Computed values

At the DFT (PBEsol) level, SrCaAgMg (Pm) (1 + 1 superlattice) shows a ΔEf of -0.1 eV per atom. According to DFT (PBEsol), hexagonal InB2 (No. 191) has a volume of 12 Å3/atom.